DFT results

monoclinic Ga2O3, S atom occupying an O lattice site next to a vacant Ga site, charge 0, spin 1/2, on the Ga site with 4 O at a mean 1.84 Å and the O site with 3 Ga at a mean 1.87 Å, about C1 symmetry, nucleus: O with 3 Ga at 1.92 to 1.98 Å, 2.4 Å from the atom with the most spin by PBEsol on HSE06 geometries (remark: a lower, rearranged state exists) -> isotropic ¹⁷O hyperfine coupling a -98.8 MHz, axial ¹⁷O hyperfine coupling b (A∥ = a + 2b) -32.9 MHz, net spin on the atom (in its Voronoi cell) 0.212 electrons
alpha-Al2O3 (space group R-3c), C on Al's site next to F on O's site, charge +3, spin 1/2, about C1 symmetry, nucleus: O with 3 Al at 1.88 to 2.00 Å, with the most spin by r2SCAN on HSE06 geometries (remark: in a test radical the isotropic part was over 25% off the all-electron value) -> isotropic ¹⁷O hyperfine coupling a -88.6 MHz, axial ¹⁷O hyperfine coupling b (A∥ = a + 2b) -105 MHz